Computed values

Calculations on Ba3Au4 [Cmcm] with r2SCAN yield a Ba 5d PDOS at E_F (states/eV/Ba atom) of 0.89 and an Au 5d PDOS at E_F (states/eV/Au atom) of 0.040.

With r2SCAN, we obtain for Cu4YP3 [P4/nmm] an Y 4d PDOS at E_F (states/eV/Y atom) of 0.22, a Cu 3d PDOS at E_F (states/eV/Cu atom) of 0.059 and a P 3p PDOS at E_F (states/eV/P atom) of 0.15.

With r2SCAN, we obtain for Ga4AgSr2Ge3 [P-4m2] a Sr 4d PDOS at E_F (states/eV/Sr atom) of 0.26, an Ag 4d PDOS at E_F (states/eV/Ag atom) of 0.054, a Ga 4s PDOS at E_F (states/eV/Ga atom) of 0.096, a Ga 4p PDOS at E_F (states/eV/Ga atom) of 0.28, a Ge 4s PDOS at E_F (states/eV/Ge atom) of 0.066 and a Ge 4p PDOS at E_F (states/eV/Ge atom) of 0.17.

With r2SCAN, we obtain for CrCoSe3 [Cmc21] a Co 3d PDOS at E_F (states/eV/Co atom) of 0.64, a Cr 3d PDOS at E_F (states/eV/Cr atom) of 0.24 and a Se 4p PDOS at E_F (states/eV/Se atom) of 0.30.

With r2SCAN, we obtain for Al7Pt4La3 [C2/m] a La 5d PDOS at E_F (states/eV/La atom) of 0.72, a La 4f PDOS at E_F (states/eV/La atom) of 0.079, a Pt 5d PDOS at E_F (states/eV/Pt atom) of 0.18 and an Al 3p PDOS at E_F (states/eV/Al atom) of 0.40.

With r2SCAN, we obtain for FeMn2Sr8N8 [C2/m] a Sr 4d PDOS at E_F (states/eV/Sr atom) of 0.049, a Mn 3d PDOS at E_F (states/eV/Mn atom) of 0.88, a Fe 3d PDOS at E_F (states/eV/Fe atom) of 0.051 and a N 2p PDOS at E_F (states/eV/N atom) of 0.21.

With r2SCAN, we obtain for SnIr4Sr2As3 [P-4m2] a Sr 4d PDOS at E_F (states/eV/Sr atom) of 0.25, an Ir 5d PDOS at E_F (states/eV/Ir atom) of 0.39, a Sn 5s PDOS at E_F (states/eV/Sn atom) of 0.051, a Sn 5p PDOS at E_F (states/eV/Sn atom) of 0.31, an As 4s PDOS at E_F (states/eV/As atom) of 0.054 and an As 4p PDOS at E_F (states/eV/As atom) of 0.20.

Calculations on Zn2Rh [I41/amd] with r2SCAN yield a Rh 4d PDOS at E_F (states/eV/Rh atom) of 0.55 and a Zn 3d PDOS at E_F (states/eV/Zn atom) of 0.010.

Calculations on CeNa5O5 [C2/m] with r2SCAN yield a Ce 5d PDOS at E_F (states/eV/Ce atom) of 0.008, a Ce 4f PDOS at E_F (states/eV/Ce atom) of 0.63 and an O 2p PDOS at E_F (states/eV/O atom) of 0.90.

With r2SCAN, we obtain for Ir3Rh2La2B4 [Fmmm] a La 5d PDOS at E_F (states/eV/La atom) of 0.58, a La 4f PDOS at E_F (states/eV/La atom) of 0.11, a Rh 4d PDOS at E_F (states/eV/Rh atom) of 0.28, an Ir 5d PDOS at E_F (states/eV/Ir atom) of 0.26 and a B 2p PDOS at E_F (states/eV/B atom) of 0.15.

With r2SCAN, we obtain for Zn3IrTi4 [P4/mmm] a Ti 3d PDOS at E_F (states/eV/Ti atom) of 0.90, an Ir 5d PDOS at E_F (states/eV/Ir atom) of 0.42 and a Zn 3d PDOS at E_F (states/eV/Zn atom) of 0.012.

With r2SCAN, we obtain for Fe3MnTa2 [R-3m] a Ta 5d PDOS at E_F (states/eV/Ta atom) of 0.88, a Mn 3d PDOS at E_F (states/eV/Mn atom) of 0.56 and a Fe 3d PDOS at E_F (states/eV/Fe atom) of 0.58.